DFT results

| Formula | Theory | Remark | Result |
|---|---|---|---|
| potassium zinc fluoride (110)/tin dioxide (110) stack, coincidence cell 2 | r2SCAN+rVV10 | - | work of separation 1.48 J/m²; shortest distance across 1.97 Å; interface dipole -0.885 eV |
| tin(100)/dirhodium phosphide (100) stack, coincidence cell 3 | r2SCAN+rVV10 | - | work of separation 3.61 J/m²; shortest distance across 2.60 Å; contact potential -0.667 eV |
| ruthenium diboride (100)/rhombohedral alumina(0001) stack | r2SCAN+rVV10 | this method failed a lab check: work of separation | work of separation 1.19 J/m² |
| Pm-3m RbCaF3(110) on Cc Cu2GeSe3(010) | r2SCAN+rVV10 | - | work of separation 0.694 J/m²; shortest distance across 1.86 Å; interface dipole -1.57 eV |
| tungsten diselenide (0001)/rubidium chloride (100) stack | r2SCAN+rVV10 | - | work of separation 0.230 J/m²; shortest distance across 3.56 Å; interface dipole 0.299 eV |
| cadmium diarsenide (100)/Sr₄P₂O(101) stack | r2SCAN+rVV10 | - | work of separation 1.28 J/m²; shortest distance across 2.48 Å; interface dipole 1.44 eV |
| neodymium hexaboride (111)/ruthenium(0001) stack | r2SCAN+rVV10 | - | work of separation 3.40 J/m²; shortest distance across 2.07 Å; contact potential -0.907 eV |
| Pbam Ca2SnO4(010) on Fm-3m CeO2(111) | r2SCAN+rVV10 | - | work of separation 1.52 J/m²; shortest distance across 2.07 Å; interface dipole 0.853 eV |
| tungsten disilicide (101)/silicon diselenide (110) stack | r2SCAN+rVV10 | this method failed a lab check: work of separation | work of separation 0.160 J/m² |
| Ba₃P₁₄(011)/tungsten diselenide (0001) stack | r2SCAN+rVV10 | - | work of separation 0.155 J/m²; shortest distance across 3.02 Å; interface dipole -0.135 eV |
| P63/mmc Pt2B(0001) on F-43m CdSe(110) | r2SCAN+rVV10 | this method failed a lab check: work of separation | work of separation 1.44 J/m² |
| zirconium silicon selenide (001)/aluminum(100) stack | r2SCAN+rVV10 | - | work of separation 0.549 J/m²; shortest distance across 2.62 Å; contact potential 0.588 eV |
| NdZn(110)/AuZn(110) stack | r2SCAN+rVV10 | - | work of separation 2.37 J/m²; shortest distance across 2.54 Å; contact potential -1.55 eV |
| P63/mmc WS2(0001) on I-42d CuInSe2(110) | r2SCAN+rVV10 | - | work of separation 0.237 J/m²; shortest distance across 3.28 Å; interface dipole -0.0426 eV |
| Fm-3m Pt(110) on Pm-3m ZrRh3(110), fit 3 | r2SCAN+rVV10 | - | work of separation 5.97 J/m²; shortest distance across 2.74 Å; contact potential 1.52 eV |
| Pm-3m HfRu(100) on P-421m BaS3(001) | r2SCAN+rVV10 | this method failed a lab check: work of separation | work of separation 3.80 J/m² |
| Pbcn Mo2C(010) on P-3m1 CaMg2Sb2(0001) | r2SCAN+rVV10 | this method failed a lab check: work of separation | work of separation 2.08 J/m² |
| palladium(111)/monoclinic molybdenum dioxide (010) stack | r2SCAN+rVV10 | - | work of separation 1.77 J/m²; shortest distance across 1.99 Å; contact potential -0.824 eV |
| Ama2 Sr2SnS4(010) on Cmcm InI(010) | r2SCAN+rVV10 | - | work of separation 0.405 J/m²; shortest distance across 2.84 Å; interface dipole -0.807 eV |
| nickel oxide (100)/InPS₄(100) stack | r2SCAN+rVV10 | - | work of separation 0.330 J/m²; shortest distance across 2.66 Å; interface dipole 0.221 eV |
| R-3m Bi3Se4(0001) on Pm-3m CuAu3(111) | r2SCAN+rVV10 | - | work of separation 0.717 J/m²; shortest distance across 2.62 Å; contact potential -0.588 eV |
| Pmmn TaNi3(001) on R3m NiS(10-11) | r2SCAN+rVV10 | - | work of separation 2.78 J/m²; shortest distance across 2.10 Å; contact potential -0.543 eV |
| P42/mnm TaO2(100) on R3m InGaZnO4(11-20) | r2SCAN+rVV10 | this method failed a lab check: work of separation | work of separation 1.31 J/m² |
| ruthenium(101̄0)/ThGe(100) stack | r2SCAN+rVV10 | - | work of separation 3.96 J/m²; shortest distance across 2.37 Å; contact potential 1.07 eV |